With collision-limit rate theory on PW6B95-D3(BJ)//ωB97X-D3(BJ), we obtain for the gas-phase protolysis ZrH3Cl + H2 → ZrH4 + HCl (remark: the same calculation in ωB97M-V missed its lab check on rates; no saddle was found, and the real rate may be far lower) a log10 of an upper bound on the high-pressure-limit rate coefficient in cm³ molecule⁻¹ s⁻¹ at 100 °C of -39.1, a log10 of an upper bound on the high-pressure-limit rate coefficient in cm³ molecule⁻¹ s⁻¹ at 200 °C of -32.7, a log10 of an upper bound on the high-pressure-limit rate coefficient in cm³ molecule⁻¹ s⁻¹ at 300 °C of -28.5 and a log10 of an upper bound on the high-pressure-limit rate coefficient in cm³ molecule⁻¹ s⁻¹ at 400 °C of -25.6.
With collision theory for hard spheres 5 Å across, we obtain for the gas-phase abstraction Co(Me-amd)2 + OH → Co(CH3NC(CH3)NCH2)(Me-amd) + H2O (Me-amd: N,N'-dimethylacetamidinate) (remark: not checked against measurements; no saddle was found, and the real rate may be far lower) a log10 of an upper bound on the high-pressure-limit rate coefficient in cm³ molecule⁻¹ s⁻¹ at 100 °C of -9.3, a log10 of an upper bound on the high-pressure-limit rate coefficient in cm³ molecule⁻¹ s⁻¹ at 200 °C of -9.2, a log10 of an upper bound on the high-pressure-limit rate coefficient in cm³ molecule⁻¹ s⁻¹ at 300 °C of -9.2 and a log10 of an upper bound on the high-pressure-limit rate coefficient in cm³ molecule⁻¹ s⁻¹ at 400 °C of -9.1.